Computed values

r2SCAN gives LaNiRhSi2 [I-4m2] a lanthanum 5d density of states at the Fermi energy per eV per lanthanum atom of 0.65, a lanthanum 4f density of states at the Fermi energy per eV per lanthanum atom of 0.070, a nickel 3d density of states at the Fermi energy per eV per nickel atom of 0.57, a rhodium 4d density of states at the Fermi energy per eV per rhodium atom of 0.60 and a silicon 3p density of states at the Fermi energy per eV per silicon atom of 0.32.

r2SCAN gives intermetallic La2PdAl7 [I41md, No. 109] a lanthanum 5d density of states at the Fermi energy per eV per lanthanum atom of 0.35, a lanthanum 4f density of states at the Fermi energy per eV per lanthanum atom of 0.065, a palladium 4d density of states at the Fermi energy per eV per palladium atom of 0.080 and an aluminum 3p density of states at the Fermi energy per eV per aluminum atom of 0.13.